First-principles data

trigonal La<sub>2</sub>O<sub>3</sub>(01-11) covered by tetragonal Ti<sub>2</sub>N(110)
functional: r2SCAN+rVV10
shortest distance across: 1.97 Å
interface dipole: 2.01 eV